{"formula": "MgO", "sg": "Fm-3m", "case": "N on O's site, net spin 1 μB at charge +4 and 0 μB at charge +3", "xc": "HISS", "remark": "it has rearranged away from the named sites; an unsure charge correction; such barriers missed their lab check, and real ones can be far lower", "height of the crossing point above the initial-state minimum in the configuration coordinate diagram, hole capture at q = +3 [eV]": 0.14, "non-radiative hole-capture barrier by Marcus theory, starting from charge state +3 [eV]": 0.14}